DFT results

According to PET-OMAD-S (machine-learned potential), ordered Na0.5K0.5Cl0.5I0.5 [R3m, rhombohedral] (external pressure of 2 GPa) has a cell volume per atom of 28.7 Å³/atom.